- full-Heusler SnPd2Mn, (110) face, 8.9 Å slab: r²SCAN γ_surf 1.09 J/m^2
- YCuSi3 in P2/m, (110) surface, 8.4 Å film: OFR2 (remark: doubtful: it includes the strain energy of another functional's geometry) γ_surf 1.05 J/m^2
- MgRb2CsBr5 in Immm, #71, (100) face, 10.5 Å slab: PBEsol γ_surf 0.17 J/m^2
- CaNiSi2 in P63/mmc, (11-20) surface, 3.8 Å film: r²SCAN γ_surf 1.26 J/m^2